Calculated properties

the gas-phase dissociative ionization e⁻ + Ag(PMe3) → Ag + PMe3⁺ + 2 e⁻ was studied in r2SCAN-D4//ωB97X-D3(BJ) (remark: not checked against measurements), where its thermochemical threshold at 0 K equals 8.18 eV. Within PBE0-D3(BJ)/SMD//B3LYP-D4 with 12 explicit outer waters, the substitution of CHN4⁻ for H2O in aqueous [Ga(H2O)6]³⁺ to form [Ga(CHN4)(H2O)5]²⁺ (ligand, in any protonation state: tetrazolate) (remark: the same calculation in ωB97M-V/SMD missed its lab check; the method's mean absolute error on like measurements is 2.2 log units) is found to have a log10 of the stability constant at 25 °C of 3.8.